First-principles data

With DFT (r2SCAN), we obtain for the Zr-Rh-Zn compound ZrRh5Zn2 (I4/mmm) an absorption of a small sphere in water (400 to 700 nm) of 10 μm²/μm³ and an absorption of a small sphere in water (700 to 1350 nm) of 3.6 μm²/μm³. Calculations on Y3ScSe4 (yttrium scandium selenide) (Cmmm) with DFT (r2SCAN) yield an absorption of a small sphere in water (400 to 700 nm) of 52 μm²/μm³ and an absorption of a small sphere in water (700 to 1350 nm) of 5.5 μm²/μm³.